First-principles data

| crystal | case | functional | remark | O 1s core-electron binding energy (CEBE) from the adsorbate-free substrate's vacuum level on a scale anchored to one measured line [eV] | O 1s binding energy shift relative to the substrate peak [eV] | O 1s core-level shift excluding final-state screening, relative to the same line of the substrate [eV] | final-state contribution to the O 1s core-level shift relative to the substrate peak [eV] |
|---|---|---|---|---|---|---|---|
| α-cristobalite SiO2(101) surface with 4.9 single silanol groups per nm² | O atom (in Cl3H3HfO4Ta; bonded to H and Ta; donating an H bond to O) of the adsorbed product of the step Ta-O-H* + HfCl4 → Ta-O-HfCl3* + HCl (earlier: TaCl5 binds at O-H and loses Cl as HCl, then H2O replaces the grafted group's Cl with OH, releasing HCl (four times)), adsorbed at an areal density of 0.61/nm² | r²SCAN ΔSCF on r²SCAN+rVV10 geometries | its lab check passed, but had no case like this; the product may have lower forms | 537.50 | -0.47 | 0.09 | -0.56 |